Computed values

At the MACE-MPA-0 (machine-learned potential) level, HfNiSi2 (Pmn21) shows an E_f of -0.6 eV/atom.
According to r2SCAN, yttrium monoaluminate (YAlO3) (No. 167) (remark: doubtful: it includes the strain energy of another functional's geometry) has an E_f of -3.6 eV/atom. Measurements on YAlO3 (perovskite, Pnma) find a formation enthalpy of -1813.4 kJ/mol (298 K).
At the PET-OMat-S (machine-learned potential) level, Ti3MoW2Se12 (P-62m) (remark: doubtful: it includes the strain energy of another functional's geometry) shows an E_f of -0.8 eV/atom.
According to LDA, MoSeTe (P63mc) (remark: doubtful: it includes the strain energy of another functional's geometry) has an E_f of -0.5 eV/atom.
According to SevenNet-0 (machine-learned potential), the sodium niobium oxide NaNbO2 (No. 194) has an E_f of -2.2 eV/atom.
According to PET-OMat-S (machine-learned potential), RbKBaSr5 (Amm2) has an E_f of 0.1 eV/atom.
At the PBEsol level, Pb2SiGeSn2 (No. 156) shows an E_f of 0.2 eV/atom.
According to SCAN, the tantalum sulfide Ta2S5 (No. 12) (remark: doubtful: it includes the strain energy of another functional's geometry) has an E_f of -0.9 eV/atom.
At the PBE level, intermetallic HfZr3 (No. 44) shows an E_f of 0.0 eV/atom.
At the TPSS level, a sheet of In4Se3S (Cm) (1 layer) (remark: doubtful: it includes the strain energy of another functional's geometry) shows an E_f of -0.5 eV/atom.
At the PET-OMat-S+D3(BJ) (machine-learned potential) level, the calcium cadmium chloride CaCdCl4 (No. 12) shows an E_f of -2.0 eV/atom.
At the PBEsol level, Y2Si3N4O3 (P-421m) shows an E_f of -2.2 eV/atom.
According to WC, Ga2Al2AsP3 (No. 6) has an E_f of -0.5 eV/atom.
At the PBEsol level, Hf2ZrC3 (Immm) shows an E_f of -1.0 eV/atom.
According to PBE, the ruthenium nickel silicide RuNiSi2 (No. 4) (remark: doubtful: it includes the strain energy of another functional's geometry) has an E_f of -0.6 eV/atom.
At the MACE-MPA-0 (machine-learned potential) level, In4As2PSb (I-4) shows an E_f of -0.2 eV/atom.